compound	symmetry	method	total magnetic moment per atom [μB/atom]
Ga(OH)2F	P-1	vdW-DF3-opt2	0.0
MoCuSi	P4/nmm	r²SCAN	0.0